Computed values

1. TaV2W2Si10 (I4/mmm): r²SCAN electrons per atom (filled shells, Ta 5d) 4.4, band centre from the Fermi level (filled shells, Ta 5d) -2.62 eV, electrons per atom (filled shells, V 3d) 4.2, band centre from the Fermi level (filled shells, V 3d) -1.74 eV, electrons per atom (filled shells, W 5d) 5.4, band centre from the Fermi level (filled shells, W 5d) -3.09 eV
2. tetragonal Mg1 Mn1 Pd14 (No. 123): r²SCAN electrons per atom (filled shells, Mn 3d) 5.4, band centre from the Fermi level (filled shells, Mn 3d) -2.88 eV, electrons per atom (filled shells, Pd 4d) 9.3, band centre from the Fermi level (filled shells, Pd 4d) -2.56 eV
3. monoclinic Fe2 Hf4 In5 (No. 10): r²SCAN electrons per atom (filled shells, Hf 5d) 3.1, band centre from the Fermi level (filled shells, Hf 5d) -2.20 eV, electrons per atom (filled shells, Fe 3d) 6.9, band centre from the Fermi level (filled shells, Fe 3d) -1.96 eV, electrons per atom (filled shells, In 5s) 1.1, band centre from the Fermi level (filled shells, In 5s) -5.98 eV
4. monoclinic C12H12AgNO3S (No. 4): r2SCAN+rVV10 electrons per atom (filled shells, N 2p) 3.6, band centre from the valence band top (filled shells, N 2p) -5.07 eV, electrons per atom (filled shells, H 1s) 0.7, band centre from the valence band top (filled shells, H 1s) -6.05 eV, electrons per atom (filled shells, S 3p) 1.4, band centre from the valence band top (filled shells, S 3p) -7.06 eV
5. orthorhombic Ni13 Zn3 (No. 38): r²SCAN electrons per atom (filled shells, Ni 3d) 8.9, band centre from the Fermi level (filled shells, Ni 3d) -2.07 eV, electrons per atom (filled shells, Zn 3d) 10, band centre from the Fermi level (filled shells, Zn 3d) -7.43 eV
6. monoclinic Ce1 Mg1 Na2 Se4 (No. 10): r2SCAN+rVV10 electrons per atom (filled shells, Ce 5d) 2.2, electrons per atom (filled shells, Ce 4f) 1.0, band centre from the valence band top (filled shells, Ce 4f) -0.60 eV, electrons per atom (filled shells, Se 4p) 4.9, band centre from the valence band top (filled shells, Se 4p) -1.37 eV
7. Tm2Ti2O7 (Fd-3m): r²SCAN electrons per atom (filled shells, Tm 5d) 1.1, band centre from the valence band top (filled shells, Tm 5d) -3.08 eV, electrons per atom (filled shells, Ti 3d) 1.9, band centre from the valence band top (filled shells, Ti 3d) -3.31 eV, electrons per atom (filled shells, O 2p) 4.9, band centre from the valence band top (filled shells, O 2p) -2.34 eV
8. trigonal Bi1 Cd1 Cl6 Tl1 (No. 163): r2SCAN+rVV10 electrons per atom (filled shells, Tl 6s) 2.0, band centre from the valence band top (filled shells, Tl 6s) -2.83 eV, electrons per atom (filled shells, Tl 6p) 0.7, electrons per atom (filled shells, Bi 6s) 2.0, band centre from the valence band top (filled shells, Bi 6s) -9.14 eV, electrons per atom (filled shells, Bi 6p) 1.8
9. triclinic C8H8Br2CdN2S2 (No. 2): r2SCAN+rVV10 electrons per atom (filled shells, C 2p) 2.7, band centre from the valence band top (filled shells, C 2p) -5.26 eV, electrons per atom (filled shells, S 3p) 3.7, band centre from the valence band top (filled shells, S 3p) -3.89 eV, electrons per atom (filled shells, Br 4p) 5.7, band centre from the valence band top (filled shells, Br 4p) -1.43 eV
10. cubic Co1 Cu2 Ga1 (No. 216): r²SCAN electrons per atom (filled shells, Cu 3d) 9.7, band centre from the Fermi level (filled shells, Cu 3d) -3.34 eV, electrons per atom (filled shells, Co 3d) 7.9, band centre from the Fermi level (filled shells, Co 3d) -2.26 eV, electrons per atom (filled shells, Ga 4s) 1.3, band centre from the Fermi level (filled shells, Ga 4s) -7.48 eV
11. Sc2TiNi2 (P4/mbm): r²SCAN electrons per atom (filled shells, Sc 3d) 1.8, band centre from the Fermi level (filled shells, Sc 3d) -1.68 eV, electrons per atom (filled shells, Ti 3d) 3.0, band centre from the Fermi level (filled shells, Ti 3d) -1.63 eV, electrons per atom (filled shells, Ni 3d) 8.8, band centre from the Fermi level (filled shells, Ni 3d) -2.34 eV
12. La2MgGe6 (C2/m): r²SCAN electrons per atom (filled shells, La 5d) 2.2, band centre from the Fermi level (filled shells, La 5d) -2.67 eV, electrons per atom (filled shells, La 4f) 0.2, band centre from the Fermi level (filled shells, La 4f) -1.59 eV, electrons per atom (filled shells, Ge 4s) 1.4, band centre from the Fermi level (filled shells, Ge 4s) -8.65 eV
13. K3LaU2Te6 (C2/m): r2SCAN+rVV10 electrons per atom (filled shells, K 3p) 6.0, band centre from the valence band top (filled shells, K 3p) -14.71 eV, electrons per atom (filled shells, La 5d) 1.8, electrons per atom (filled shells, La 4f) 0.2, band centre from the valence band top (filled shells, La 4f) -2.04 eV, electrons per atom (filled shells, U 6d) 2.0
14. orthorhombic Au1 N1 Sc4 Si1 (No. 63): r²SCAN electrons per atom (filled shells, Sc 3d) 1.8, band centre from the Fermi level (filled shells, Sc 3d) -2.31 eV, electrons per atom (filled shells, Au 5d) 9.5, band centre from the Fermi level (filled shells, Au 5d) -5.22 eV, electrons per atom (filled shells, Si 3p) 3.5, band centre from the Fermi level (filled shells, Si 3p) -2.16 eV
15. orthorhombic As3 Rb1 Sn3 (No. 62): r2SCAN+rVV10 electrons per atom (filled shells, Rb 4p) 6.0, band centre from the valence band top (filled shells, Rb 4p) -12.07 eV, electrons per atom (filled shells, Sn 5s) 1.5, band centre from the valence band top (filled shells, Sn 5s) -7.18 eV, electrons per atom (filled shells, Sn 5p) 2.3, electrons per atom (filled shells, As 4s) 1.7
16. tetragonal Mg2 Sc1 Y1 (No. 123): r²SCAN electrons per atom (filled shells, Y 4d) 2.5, band centre from the Fermi level (filled shells, Y 4d) -1.07 eV, electrons per atom (filled shells, Sc 3d) 2.0, band centre from the Fermi level (filled shells, Sc 3d) -0.86 eV
17. orthorhombic Ge7 Y4 (No. 20): r²SCAN electrons per atom (filled shells, Y 4d) 2.2, band centre from the Fermi level (filled shells, Y 4d) -2.70 eV, electrons per atom (filled shells, Ge 4s) 1.4, band centre from the Fermi level (filled shells, Ge 4s) -8.86 eV, electrons per atom (filled shells, Ge 4p) 2.8, band centre from the Fermi level (filled shells, Ge 4p) -3.42 eV
18. orthorhombic As4 Ni4 Sr3 (No. 71): r²SCAN electrons per atom (filled shells, Ni 3d) 9.0, band centre from the Fermi level (filled shells, Ni 3d) -1.66 eV, electrons per atom (filled shells, As 4s) 1.7, band centre from the Fermi level (filled shells, As 4s) -11.34 eV, electrons per atom (filled shells, As 4p) 4.2, band centre from the Fermi level (filled shells, As 4p) -3.44 eV
19. tetragonal Cu5 Pd2 Pt1 (No. 139): r²SCAN electrons per atom (filled shells, Pd 4d) 9.5, band centre from the Fermi level (filled shells, Pd 4d) -2.79 eV, electrons per atom (filled shells, Pt 5d) 9.2, band centre from the Fermi level (filled shells, Pt 5d) -3.13 eV, electrons per atom (filled shells, Cu 3d) 9.8, band centre from the Fermi level (filled shells, Cu 3d) -2.32 eV
20. Rb3Ag2CrF9 (P-3m1): r2SCAN+U electrons per atom (filled shells, F 2p) 5.7, band centre from the Fermi level (filled shells, F 2p) -4.23 eV
21. C20H17NO2 (P1): r2SCAN+rVV10 electrons per atom (filled shells, N 2p) 3.6, band centre from the valence band top (filled shells, N 2p) -4.41 eV
22. tetragonal Al3 Ga4 In1 La2 (No. 115): r²SCAN electrons per atom (filled shells, In 5p) 1.9, band centre from the Fermi level (filled shells, In 5p) -4.20 eV, electrons per atom (filled shells, Ga 4s) 1.0, band centre from the Fermi level (filled shells, Ga 4s) -7.09 eV, electrons per atom (filled shells, Ga 4p) 2.2, band centre from the Fermi level (filled shells, Ga 4p) -3.47 eV
23. rhombohedral Ra3 S8 V2 (No. 166): r2SCAN+rVV10 electrons per atom (filled shells, V 3d) 3.7, band centre from the valence band top (filled shells, V 3d) -2.38 eV, electrons per atom (filled shells, S 3p) 4.9, band centre from the valence band top (filled shells, S 3p) -1.88 eV
24. orthorhombic Au1 Ba1 Ca1 Te3 (No. 63): r2SCAN+rVV10 electrons per atom (filled shells, Te 5p) 5.0, band centre from the Fermi level (filled shells, Te 5p) -1.84 eV
25. orthorhombic Rb2 S3 V1 (No. 63): r2SCAN+rVV10 electrons per atom (filled shells, Rb 4p) 6.0, band centre from the valence band top (filled shells, Rb 4p) -11.11 eV, electrons per atom (filled shells, V 3d) 3.7, band centre from the valence band top (filled shells, V 3d) -2.27 eV, electrons per atom (filled shells, S 3p) 4.9, band centre from the valence band top (filled shells, S 3p) -2.51 eV
26. tetragonal Pd9 Sb1 Zr2 (No. 123): r²SCAN electrons per atom (filled shells, Zr 4d) 2.8, band centre from the Fermi level (filled shells, Zr 4d) -3.50 eV, electrons per atom (filled shells, Pd 4d) 9.3, band centre from the Fermi level (filled shells, Pd 4d) -3.41 eV, electrons per atom (filled shells, Sb 5s) 1.6, band centre from the Fermi level (filled shells, Sb 5s) -10.03 eV
27. monoclinic Co1 Cr1 Fe1 Ni1 (No. 6): r²SCAN electrons per atom (filled shells, Ni 3d) 8.8, band centre from the Fermi level (filled shells, Ni 3d) -2.31 eV
28. triclinic C19H12ClF3O3 (No. 2): r2SCAN+rVV10 electrons per atom (filled shells, Cl 3p) 5.1, band centre from the valence band top (filled shells, Cl 3p) -3.30 eV, electrons per atom (filled shells, F 2p) 5.1, band centre from the valence band top (filled shells, F 2p) -6.49 eV
29. rhombohedral C2 Hf2 Zr1 (No. 166): r²SCAN electrons per atom (filled shells, Hf 5d) 2.8, band centre from the Fermi level (filled shells, Hf 5d) -2.38 eV, electrons per atom (filled shells, Zr 4d) 2.8, electrons per atom (filled shells, C 2p) 3.3, band centre from the Fermi level (filled shells, C 2p) -3.13 eV
30. monoclinic F4 Np1 O2 Rb2 (No. 12): r2SCAN+U electrons per atom (filled shells, Rb 4p) 6.0, band centre from the valence band top (filled shells, Rb 4p) -8.34 eV, electrons per atom (filled shells, Np 6d) 1.6, band centre from the valence band top (filled shells, Np 6d) -3.50 eV, electrons per atom (filled shells, Np 5f) 3.7, band centre from the valence band top (filled shells, Np 5f) -1.49 eV
31. hexagonal Mn2 Sn1 (No. 194): r²SCAN electrons per atom (filled shells, Mn 3d) 5.6, band centre from the Fermi level (filled shells, Mn 3d) -3.26 eV, electrons per atom (filled shells, Sn 5s) 1.6, band centre from the Fermi level (filled shells, Sn 5s) -8.22 eV, electrons per atom (filled shells, Sn 5p) 3.5, band centre from the Fermi level (filled shells, Sn 5p) -3.50 eV
32. orthorhombic Hf1 Zn5 (No. 65): r²SCAN electrons per atom (filled shells, Hf 5d) 4.2, band centre from the Fermi level (filled shells, Hf 5d) -2.10 eV, electrons per atom (filled shells, Zn 3d) 10, band centre from the Fermi level (filled shells, Zn 3d) -7.57 eV